DFT results

hydrogen-terminated germanium (111) with one Ge-H bond per top-layer atom, etch step (*Ge)GeHCl2 + HF(g) → *GeH + GeHCl2F(g) (HF breaking the last Ge-Ge back bond), 1.25 nm² cell by r²SCAN+rVV10 -> Ge-F distance at the transition state (a bond that the reaction forms) 2.00 Å, Ge-H distance at the transition state (a bond that the reaction forms) 1.79 Å, scissile F–H bond length in the transition structure 1.26 Å, TS bond distance of the Ge–Ge bond cleaved in the reaction 2.82 Å, lower bound on the magnitude of the TS imaginary frequency 1016 1/cm